Simulation summary

[LAK on r2SCAN geometries] reduced-density amorphous InGaZnO4 (ρ = 5.53 g cm⁻³), Zn atom (neighbours O at 1.97, 1.98, 2.16 and 2.33 Å; H at 1.68 Å; nearest metal Zn at 2.85 Å; 1.68 Å from the defect) at interstitial H (charge -1; as H on metal; nearest metals Zn at 1.7 Å, Zn at 1.9 Å, Zn at 2.1 Å, Ga at 2.7 Å and Zn at 2.7 Å) (remark: such values missed their lab check; a learned potential made the glass; usually not the lowest form at this charge): C_Q (e²qQ/h) of ⁶⁷Zn = 15.5 MHz, asymmetry parameter of the nuclear quadrupole interaction = 0.68